Computed values

Calculations on K2NaBP2 (C2/m) with an optimally tuned hybrid yield a computed energy gap of 3.21 eV.

Calculations on the (121) surface plane of In5Cu2Ba (Immm) with r²SCAN yield a WF of 3.69 eV.

Calculations on HfZr3C4 (Pm-3m) with r²SCAN yield a magnetization M of 0.00 μ_B/atom.

Calculations on ordered ZnTe0.75S0.25 (Pmm2) with a search for surface states (r2SCAN+rVV10) (remark: may differ on a face or cut of like energy) yield a computed band gap narrowing due to unoccupied surface states of 0.00 eV, a computed extent of occupied surface states into the band gap of 0.00 eV and a computed total extent of surface states into the band gap of 0.00 eV.

Calculations on AgTe3 (Im-3m) with r2SCAN+rVV10 yield a modulus of rigidity (G) of 24 GPa and a Young modulus of 62 GPa.

With the study of adsorption in HSE06 (starting from r2SCAN's structures), we obtain for the (100) surface plane of Al3Rh2Sr (Cmcm) an energy of hydrogen adsorption with the Heyd–Scuseria–Ernzerhof (HSE06) functional of -0.35 eV, an energy of sulfur adsorption with the Heyd–Scuseria–Ernzerhof (HSE06) functional of -2.715 eV and a HSE06 adsorption energy of H relative to that of S of 2.37 eV.

With r2SCAN+U+rVV10, we obtain for TaMo2O6 (P42nm) a mass per unit volume of 7.35 g/cc and an energy relative to competing phases of 16 meV/atom.

With the study of a defect (r2SCAN, against HSE06's band edges), we obtain for a B_i center in ordered Mg0.5Hg0.5SiP2 (I-4) a defect formation energy (DFE) with EF at the center of the band gap, under defect-favoring growth conditions of 3.86 eV and a midgap interstitial formation energy E_form relative to the elemental phase of 3.05 eV.

Calculations on CuLaBaTe3 (Cmcm) with r2SCAN+rVV10 yield a mass per unit volume of 6.01 g/cc, an energy relative to competing phases of -2 meV/atom and a crystal binding energy relative to isolated atoms of 4.52 eV per atom.

Calculations on zirconium silicate (F-43m) with r²SCAN yield a magnetization M of 0.00 μ_B/atom.

With r²SCAN, we obtain for calcium metatantalate (Pnma) an E_form of -3.29 eV per atom.

With r2SCAN+rVV10, we obtain for a V_S^0 center in ordered ZnTe0.8S0.2 (Imm2) a change in net spin moment caused by a single vacancy of 0.00 μB.

Calculations on the (221) surface plane of B2 CuSc with r2SCAN+rVV10 yield a surface energy per unit area of 1.73 J m-2.

With r²SCAN, we obtain for NbZrSb (Pnma) a bulk modulus B of 143 GPa.

With r²SCAN, we obtain for the (010) surface plane of orthorhombic perovskite strontium zirconate (Pnma) a surface energy per unit area of 1.25 J m-2.

With r²SCAN, we obtain for Zn7La8C8Sb (Cm) a mass per unit volume of 5.98 g/cc, an energy relative to competing phases of 39 meV/atom, a crystal binding energy relative to isolated atoms of 4.80 eV per atom and a Fermi-level density of states of 0.64 per eV per atom.

With r2SCAN+U, we obtain for a V_O^0 center in Co2CuLi2O6 (C2/m) (O-rich) an energy of formation of 1.82 eV.

With r2SCAN+rVV10, we obtain for Pb2K2Te3 (C2/c) a modulus of rigidity (G) of 8 GPa and a Young modulus of 21 GPa.

Calculations on CuAg2SbS4 (I-4) with HSE06 yield an E_form of -0.24 eV per atom.

With r2SCAN+rVV10, we obtain for calcium zirconate (Cmcm) a computed energy gap of 4.17 eV.

With r²SCAN, we obtain for Bi6Sr4O19 (I23) an optical dielectric constant calculated with r2SCAN of 4.33.

With PBEsol, we obtain for dicobalt germanide (Pnma) a bulk modulus B of 213 GPa.

With rev-vdW-DF2, we obtain for Pd3Te2 (Cmcm) a mass per unit volume of 9.63 g/cc, an energy relative to competing phases of 33 meV/atom and a Fermi-level density of states of 0.57 per eV per atom. When it is measured, the density is 9.87 g/cm³ (Rh3Te2 type, X-ray density, X-ray diffraction).

Calculations on NpSc6O12 (R-3) with r²SCAN yield a mass per unit volume of 5.17 g/cc, an energy relative to competing phases of -1 meV/atom and a crystal binding energy relative to isolated atoms of 6.99 eV per atom.